DFT results

PBEsol gives TaMo2ReSe8 (#25) an average DOS within approximately ±0.4 eV of the Fermi level of 0.429 states/eV per atom and a maximum atom-resolved spin moment of 0.000 μ_B.
HSE06 predicts that a Mn atom occupying an Ir lattice site in SrIrZn2 (#160) (on 1 of 8 sublattice sites) has an average DOS within approximately ±0.4 eV of the Fermi level of 0.386 states/eV per atom, a near-E_F spin polarization of 1.21 %, a cell spin magnetic moment of 4.264 μ_B and a maximum atom-resolved spin moment of 4.437 μ_B.
HSE06 predicts that a Ta atom occupying a Zr lattice site in ScZrRuFe (#216) (on 1 of 8 sublattice sites) (remark: doubtful) has an average DOS within approximately ±0.4 eV of the Fermi level of 0.363 states/eV per atom.
AM05 gives Ge2Si3C2 (#8) an average DOS within approximately ±0.4 eV of the Fermi level of 0.154 states/eV per atom.
r2SCAN predicts that a neutral Cu-on-Pd antisite in Pd4Cu5 (#71) (27-atom simulation cell) has an average DOS within approximately ±0.4 eV of the Fermi level of 0.446 states/eV per atom.
HSE06 predicts that a neutral O interstitial in Mg2FeO4 (Fddd) (28-atom cell) has an average DOS within approximately ±0.4 eV of the Fermi level of 0.120 states/eV per atom, a near-E_F spin polarization of 100 %, a cell spin magnetic moment of 16 μ_B and a maximum atom-resolved spin moment of 3.831 μ_B.
TM gives a vanadium atom occupying a Te lattice site (site 2 of 2) in weberite-type Ag2Te2O7 (on 1 of 8 sublattice sites) an average DOS within approximately ±0.4 eV of the Fermi level of 0.345 states/eV per atom.
r²SCAN+SOC predicts that Ga6Al2N7P (P3m1) has an average DOS within approximately ±0.4 eV of the Fermi level of 0.047 states/eV per atom.